Computed values

## In6NP5 in Pmm2, No. 25, iron replacing indium (site 4 of 4), 1 in 12
GGA-PBEsol results
remark: doubtful
substitutional energy: 1.25 eV

## Hf4Zr3C2N5 in Cm, No. 8, sulfur replacing carbon (next to 3 Hf and 3 Zr), 1 in 6
r²SCAN+D3(BJ) results
substitutional energy: 0.00 eV

## Co2Pd3Ni in Cm, No. 8, gallium replacing nickel, 1 in 6
HSE06 hybrid DFT results
remark: doubtful: the cells may be in different spin or electronic states, so their differences needn't come from the stated change
substitutional energy: -0.84 eV

## hcp Ni in P63/mmc, Cu substituting for Ni, 1 in 36
r2SCAN meta-GGA results
substitutional energy: 0.19 eV

## Sr3ZnPtO6 in R-3c, No. 167, boron replacing zinc, 1 in 4
GGA-PBEsol results
substitutional energy: 0.70 eV

## ScCuSnSe2Te in Cmcm, No. 63, indium replacing tin, 1 in 6
r2SCAN meta-GGA results
substitutional energy: -0.28 eV

## Ta2Ni3Zn in P6_3/mmc, No. 194, tungsten replacing tantalum, 1 in 12
GGA-PBEsol results
substitutional energy: 0.59 eV

## Y2GaSi2 in P4/mbm, No. 127, copper replacing gallium, 1 in 6
r²SCAN+rVV10 results
remark: doubtful
substitutional energy: 0.16 eV

## MgFe2O4 in P2/m, Mn substituting for Fe, 1 in 8
r2SCAN meta-GGA results
remark: doubtful: it includes the strain energy of another functional's geometry
substitutional energy: -0.23 eV

## TaSi2 in P3212, Pt substituting for Si, 1 in 18
PET-MAD-S 1.6 (machine-learned potential) results
substitutional energy: 0.36 eV

## MnGa2S3Te in P1, No. 1, zinc replacing gallium (site 1 of 2), 1 in 10
HSE06 hybrid DFT results
substitutional energy: 0.96 eV

## Bi3S4 in R-3m, No. 166, phosphorus replacing sulfur (3-fold site), 1 in 16
PET-MAD-S 1.6 (machine-learned potential) results
remark: doubtful: it includes the strain energy of another functional's geometry
substitutional energy: 0.25 eV

## Cd2Sn2PSb3 in C2, No. 5, indium replacing tin, 1 in 8
MS1 results
remark: doubtful: it includes the strain energy of another functional's geometry
substitutional energy: 0.06 eV

## thallium monotelluride (TlTe) in C2/c, No. 15, bismuth replacing thallium, 1 in 16
r2SCAN meta-GGA results
remark: doubtful: the k-mesh, or the interpolation on it, may be too coarse
substitutional energy: 0.50 eV

## InCoSb in F-43m, No. 216, iridium replacing cobalt, 1 in 8
AM05 results
remark: doubtful: it includes the strain energy of another functional's geometry
substitutional energy: -0.27 eV

## Heusler TiCo2Al, platinum replacing cobalt, 1 in 16
MACE-MPA-0 (machine-learned potential) results
substitutional energy: -0.54 eV